Computed values

Co-site Ti at the Si-terminated CoSi₂(111)–BLG coincidence interface, one solute per 1.10 nm² of interface, 3:7 surface-cell match, rotation angle 10.9°, graphene under 0.1% and 0.1% in-plane strain; RPBE+D4 (remark: the same calculation in r2SCAN missed its lab check; an idealized interface, with no sites tried inside the graphene; a lower, rearranged form isn't counted); change in Griffith work of interfacial separation per solute atom (Rice-Wang, negative if embrittling), solute on the CoSi₂ fracture surface: 0.47 eV
atomic H adsorbed on Si-terminated TaSi2(10-12) precovered with 15.7 F per nm², 1.53 nm² cell; rev-vdW-DF2 (remark: the surface itself rearranges; the layer rearranges into a lower form than its reference; the layer has a lower arrangement that the search missed; the search may have missed a lower arrangement of the layer; may include a further rebuilding of the surface); net QTAIM charge on the adsorbate: -0.53 e; adsorption-induced work function change: 0.04 eV; highest harmonic vibrational frequency of the adsorbate: 1526 cm^-1
wurtzite ZnO, P_O, M_tot = 0 μ_B at q = +7, M_tot = 1 μ_B at q = +6; DD-r2SCAN (remark: it has rearranged away from the named sites; the same atoms are lower as another defect; an unsure charge correction); offset ΔQ of the potential energy curve minima for charge states +7 and +6: 9.99 amu^½ Å; largest shift in atomic position between the relaxed +7 and +6 charge states: 0.80 Å
the gas-phase protolysis WF5I + HI → WF4I2 + HF; PBE0-D3(BJ)//ωB97X-D3(BJ) (remark: the same calculation in ωB97M-V missed its lab check on activation energies; part of the path wasn't followed, so the barrier may be higher); enthalpic barrier at 298 K from infinitely separated reactants along the singlet reaction path: 96.4 kJ mol⁻¹
reaction HfCpNCl2* + H* → HfCpNCl* + HCl* on Hf/N-terminated HfN(100); r2SCAN+rVV10//rev-vdW-DF2 (remark: the same calculation in rev-vdW-DF2 missed its lab check; freeing the products takes more than this barrier; only an estimate, as no saddle converged; a reactant or product has no intact minimum); reaction barrier referenced to the separately adsorbed reactants: 2.31 eV
oxygen interstitial close to the amorphous Al₂O₃/amorphous In₃GaZn₂O₈ interface, 2.8 Å into the amorphous In3GaZn2O8 from interface 1, bonded to 1 In + 1 O + 1 Zn at charge +2, bonded to 1 Al + 2 In + 1 Zn at charge -2, Fermi level at the VBM of amorphous In3GaZn2O8, against O2 molecules; HISS (remark: one site in one model; its depth differs with its charge; not checked against measurements); E^f (q = -1): 3.47 eV; E^f (q = -2): 4.67 eV
Ni atom dissolved interstitially in amorphous Zr₂Al₂O₇, energetically preferred site of each cell, arithmetic mean over cells; r2SCAN meta-GGA (remark: not checked against measurements; a learned potential made the glass; charge or spin leaves the guest in some cells); (0/+1) CTL above the VBM: 3.27 eV; (-1/0) CTL above the VBM: 3.74 eV
otherwise clean GaAs(111)B-2×2, reaction C(CH3)3* → H* + CH2C(CH3)2(g) (β-hydride elimination; the group's β H atom goes to the As atom that bore the alkyl) at two atoms of one trimer (As-C(CH3)3 and bare As), 1.66 nm² cell; rev-vdW-DF2//r2SCAN+rVV10 (remark: not checked against measurements; other bonds change too); product desorption energy: 0.30 eV
cubic BN, Ni_B, M_tot = 2 μ_B at q = +1, M_tot = 3 μ_B at q = 0; HISS (remark: such values missed their lab check); vertical optical emission energy, conduction band to defect, charge +1 before capture: 5.99 eV; optical ionization energy (vertical) for hole detrapping from charge +1: 0.66 eV
the gas-phase protolysis IrCl3 + (CH3)3CNH2 → Ir((CH3)3CNH)Cl2 + HCl; transition-state theory with Eckart tunneling on ωB97M-V//ωB97X-D3(BJ) (remark: this method missed its lab check on rates; needs a change of spin, so may be far slower; overstated, as the saddle lies below the reactants; the pair may be trapped as a complex; strong spin-orbit coupling is left out); log10 k (k in cm³ molecule⁻¹ s⁻¹, 100 °C, triplet path, high-pressure limit): -13.2; log10 k (k in cm³ molecule⁻¹ s⁻¹, 200 °C, triplet path, high-pressure limit): -13.6; log10 k (k in cm³ molecule⁻¹ s⁻¹, 300 °C, triplet path, high-pressure limit): -13.9; log10 k (k in cm³ molecule⁻¹ s⁻¹, 400 °C, triplet path, high-pressure limit): -14.0
β-Si₃N₄, Mg_Si–Si_N center, at the N site with 3 Si neighbors (average distance 1.74 Å), spin moment 1 μB in the -2 charge state and 0 μB in the -3 charge state; HSE06 hybrid DFT (remark: the pair isn't bound at some charges; such values missed their lab check); lattice relaxation energy in charge state -2, starting from the relaxed structure of charge state -3: 1.15 eV; Huang–Rhys factor in charge state -2, starting from the geometry of charge state -3: 27; effective phonon frequency ħΩ for charge state -2 in the -2/-3 configuration coordinate diagram: 37 meV; lattice relaxation energy in charge state -3, starting from the relaxed structure of charge state -2: 1.11 eV; Huang–Rhys factor in charge state -3, starting from the geometry of charge state -2: 23; effective phonon frequency ħΩ for charge state -3 in the -2/-3 configuration coordinate diagram: 42 meV
NiSi [Pnma], one added atom of chlorine, occupying a Si site after displacing its Si atom; DFT (PBEsol) (remark: not checked against measurements; a lower pair with a displaced host atom isn't counted); formation energy relative to the most stable Cl site in the extreme Ni-rich limit, where a native defect has zero formation energy: 3.34 eV; formation energy relative to the most stable Cl site in the extreme Si-rich limit, where a native defect has zero formation energy: 1.78 eV; relative formation energy of Cl (most stable site = 0) at chemical potentials midway between the two limits: 2.31 eV